Calculations on the tetragonal Al5 Nb1 Rh4 (110) surface (P4/mmm) (slab thickness = 6.3 Å) with r2SCAN+D3(BJ) yield a density of states N(E) averaged over approximately EF ± 0.2 eV of 0.583 states/eV per atom.
Calculations on the (110) surface of Sc3RhGa2 (P4/mmm) (4.6 Å film) with DFT-HSE06 yield a density of states N(E) averaged over approximately EF ± 0.2 eV of 0.813 states/eV per atom.
Calculations on the tetragonal Al5 Cu1 (101) surface (P4/mmm) (slab thickness = 13.6 Å) with DFT (LDA) (remark: doubtful) yield a density of states N(E) averaged over approximately EF ± 0.2 eV of 0.333 states/eV per atom.
With DFT-r2SCAN, we obtain for the trigonal C1 Hf1 N1 Zr1 (11-20) surface (P3m1) (slab thickness = 8.0 Å) a density of states N(E) averaged over approximately EF ± 0.2 eV of 0.332 states/eV per atom.
Calculations on the (11-20) surface of MnFe3Ni (R3m) (6.1 Å film) with DFT-r2SCAN yield a density of states N(E) averaged over approximately EF ± 0.2 eV of 0.656 states/eV per atom, a spin polarization near the Fermi level of -53.26 % and a largest atomic spin magnetic moment of 3.864 Bohr magnetons.
Calculations on the tetragonal Fe1 Rh1 Ti4 (110) surface (P4/mmm) (slab thickness = 6.4 Å) with DFT-HSE06 yield a density of states N(E) averaged over approximately EF ± 0.2 eV of 0.832 states/eV per atom.
With DFT-r2SCAN, we obtain for a thin (110)-oriented layer of platinum digermanide (approximately 11 Å thick, with Pd on the outermost Pt sites) a density of states N(E) averaged over approximately EF ± 0.2 eV of 0.302 states/eV per atom.
Calculations on the tetragonal Nb1 Pd1 Ta1 (100) surface (P4/nmm) (slab thickness = 4.9 Å) with WC yield a density of states N(E) averaged over approximately EF ± 0.2 eV of 1.071 states/eV per atom.
Calculations on hexagonal Al6 Fe1 Ga2 (P-62m) with DFT-r2SCAN yield a density of states N(E) averaged over approximately EF ± 0.2 eV of 0.259 states/eV per atom, a spin polarization near the Fermi level of 3.67 % and a largest atomic spin magnetic moment of 0.788 Bohr magnetons.
Calculations on the cubic Ir1 Nb1 Ti1 V1 (110) surface (F-43m) (slab thickness = 13.1 Å) with SOGGA yield a density of states N(E) averaged over approximately EF ± 0.2 eV of 0.880 states/eV per atom.
With DFT (LDA), we obtain for hexagonal Al3 Ca3 Pt1 Sn2 (P-62m) a density of states N(E) averaged over approximately EF ± 0.2 eV of 0.373 states/eV per atom.
Calculations on the hexagonal Ca2 Cu3 Ge1 (10-10) surface (P6₃/mmc) (slab thickness = 13.8 Å) with DFT-PBEsol yield a density of states N(E) averaged over approximately EF ± 0.2 eV of 0.518 states/eV per atom.
Calculations on the orthorhombic Au5 Fe1 Pd6 (010) surface (Cmmm) (slab thickness = 11.9 Å) with DFT-HSE06 yield a density of states N(E) averaged over approximately EF ± 0.2 eV of 0.256 states/eV per atom, a spin polarization near the Fermi level of -17.09 % and a largest atomic spin magnetic moment of 3.863 Bohr magnetons.
With DFT-PBEsol, we obtain for the tetragonal Fe1 Mo1 Ni1 Rh1 (100) surface (I-4m2) (slab thickness = 3.6 Å) a density of states N(E) averaged over approximately EF ± 0.2 eV of 1.205 states/eV per atom and a largest atomic spin magnetic moment of 2.382 Bohr magnetons.
Calculations on the tetragonal Mo2 Rh1 Ti2 (110) surface (I4/mmm) (slab thickness = 8.8 Å) with BEEF-vdW yield a density of states N(E) averaged over approximately EF ± 0.2 eV of 0.873 states/eV per atom.
With HISS, we obtain for the (010) surface of NbVC (C2/m) (6.0 Å film) a density of states N(E) averaged over approximately EF ± 0.2 eV of 0.460 states/eV per atom.
Calculations on the tetragonal C2 Hf2 N3 Zr3 (110) surface (I4/mmm) (slab thickness = 9.2 Å) with rev-vdW-DF2 yield a density of states N(E) averaged over approximately EF ± 0.2 eV of 0.203 states/eV per atom.
Calculations on the (11-20) surface of Si4CGe3 (P3m1) (5.5 Å film) with rev-vdW-DF2 (remark: doubtful) yield a density of states N(E) averaged over approximately EF ± 0.2 eV of 0.192 states/eV per atom.
With HSE12, we obtain for a thin (110)-oriented layer of Fe2 Rh1 Zr3 (parent-cubic {110} orientation, thickness of about 9 Å, with replacement of the outermost iron by ruthenium) a density of states N(E) averaged over approximately EF ± 0.2 eV of 0.391 states/eV per atom.
With DFT-r2SCAN, we obtain for the (010) surface of Mg4La2PtCu (Amm2) (10.8 Å film) a density of states N(E) averaged over approximately EF ± 0.2 eV of 0.644 states/eV per atom.
With DFT-r2SCAN, we obtain for tetragonal Mn1 Mo1 Nb1 Ta1 (P4mm) a density of states N(E) averaged over approximately EF ± 0.2 eV of 0.690 states/eV per atom and a mean Fermi speed of 4.625 10⁵ m/s.
With DFT-HSE06, we obtain for the tetragonal Au1 Pt5 (110) surface (P4/mmm) (slab thickness = 3.9 Å) (remark: doubtful) a density of states N(E) averaged over approximately EF ± 0.2 eV of 0.817 states/eV per atom.
With HSE12, we obtain for the orthorhombic ordered Sr₀.₅Ca₀.₅Ga (110) surface (Amm2) (slab thickness = 9.1 Å) a density of states N(E) averaged over approximately EF ± 0.2 eV of 0.383 states/eV per atom.
With DFT-r2SCAN, we obtain for tetragonal La1 Ni1 P2 Rh1 (P4/nmm) a density of states N(E) averaged over approximately EF ± 0.2 eV of 0.361 states/eV per atom.
With r2SCAN+rVV10, we obtain for the inverse Heusler Fe₂CoSi (110) surface (slab thickness = 5.9 Å) a density of states N(E) averaged over approximately EF ± 0.2 eV of 0.604 states/eV per atom, a spin polarization near the Fermi level of -40.51 % and a largest atomic spin magnetic moment of 2.990 Bohr magnetons.
With DFT-HSE06, we obtain for the (10-10) surface of ScZrIn (P63/mmc) (4.3 Å film) (remark: doubtful: the cells may differ in a second way, such as a distortion that only some of them made, so their differences needn't come from the stated change) a density of states N(E) averaged over approximately EF ± 0.2 eV of 1.059 states/eV per atom.
Calculations on the tetragonal As2 Rh2 Sr1 (101) surface (I4/mmm) (slab thickness = 19.1 Å) with DFT (LDA) yield a density of states N(E) averaged over approximately EF ± 0.2 eV of 0.535 states/eV per atom.
Calculations on the orthorhombic Cu2 Ga1 Pt5 (100) surface (Pbam) (slab thickness = 5.4 Å) with r2SCAN+SOC yield a density of states N(E) averaged over approximately EF ± 0.2 eV of 0.897 states/eV per atom.
With HSE12, we obtain for the hexagonal Cu4 In1 Mn1 (10-10) surface (P6₃mc) (slab thickness = 4.2 Å) a density of states N(E) averaged over approximately EF ± 0.2 eV of 0.367 states/eV per atom and a spin polarization near the Fermi level of -0.48 %.
With r2SCAN+D3(BJ), we obtain for the hexagonal Hf3 O1 (11-20) surface (P6₃22) (slab thickness = 13.8 Å) a density of states N(E) averaged over approximately EF ± 0.2 eV of 0.633 states/eV per atom.
With r2SCAN+SOC, we obtain for La5Zn4Al (P4/mmm) a density of states N(E) averaged over approximately EF ± 0.2 eV of 1.024 states/eV per atom.
With DFT-HSE06, we obtain for the hexagonal cobalt (0001) surface (P6/mmm) (slab thickness = 10.4 Å) (remark: doubtful: the cells may be in different spin or electronic states, so their differences needn't come from the stated change) a density of states N(E) averaged over approximately EF ± 0.2 eV of 0.308 states/eV per atom, a spin polarization near the Fermi level of -30.02 % and a largest atomic spin magnetic moment of 2.210 Bohr magnetons.